derived from HSE06, and from the study of doping limits (r2SCAN, against HSE06's band edges) predicts that Cu₂MgSnTe₄ (I4̄) has a span between the two doping limits of 0.36 eV.
r2SCAN+U gives As₆Ni₁₇O₃₂ (P2/m) a largest atomic moment of 1.69 μB, a magnetisation of 0.00 T and a lead of parallel spins over the best other order of -47 meV per magnetic atom.
r2SCAN+rVV10 predicts that HfAsSe (Immm) has a shear modulus of 76 GPa and a Young's modulus of 184 GPa.
PET-MAD, in a cluster expansion on structures that the potential relaxed and DFT didn't predicts that C₂NbZr (R3̄m) (pair: Nb Zr) has a disordering temperature by a learned potential's cluster expansion of 230 K, a temperature of full disorder by a learned potential's cluster expansion of 230 K, a share of antisites at 1000 K by a learned potential's cluster expansion of 50 % and an ordering energy by a learned potential's cluster expansion of 9 meV per atom.